Computed values

formula, space group, method, G [GPa], elastic modulus (E) [GPa]
cubic Y2NiRh, No. 225, DFT-PBEsol, 38, 102
monoclinic MgCd2PI3, No. 6, r2SCAN+rVV10, 9, 23
tetragonal K3Tc4O12, No. 123, r2SCAN+rVV10, 122, 307
NaPd3B2, P6/mmm, DFT (r2SCAN), 62, 165
tetragonal Y5Bi4Te5, No. 139, r2SCAN+rVV10, 32, 81
trigonal Sr2LaO3, No. 164, r2SCAN+rVV10, 62, 157
tetragonal Ba8AgP5, No. 82, r2SCAN+rVV10, 19, 49
orthorhombic LuMgHf2N4, No. 74, DFT (r2SCAN), 166, 398
rhombohedral NaMoO2, No. 166, r2SCAN+U, 58, 148
rhombohedral ScZr2B2N2, No. 166, DFT (r2SCAN), 196, 463
MoPO4, Cmcm, r2SCAN+U, 59, 151
Hf3Co2Cu2Bi4, P-4m2, DFT (r2SCAN), 54, 138